initially clean Mo(100) with 5.1 Cl atoms added per nm², recoil ejection of MoCl from the surface, outward normal recoil on the MoCl moiety as a whole, bridging ligands shared with neighbours included, surface coordination 9 Mo-Mo/1 Cl-Mo, Mo 2.12 Å down from the highest atom, 0.79 nm² surface cell, 0 K, 8.187 eV, one trajectory by r2SCAN molecular dynamics -> rise of the MoCl (at 15.91 fs) 0.53 Å, rise of the MoCl (at 33.62 fs) 1.05 Å, rise of the MoCl (at 53.78 fs) 1.56 Å, rise of the MoCl (at 76.45 fs) 2.04 Å, rise of the MoCl (at 105.03 fs) 2.55 Å, rise of the MoCl (at 135.85 fs) 3.02 Å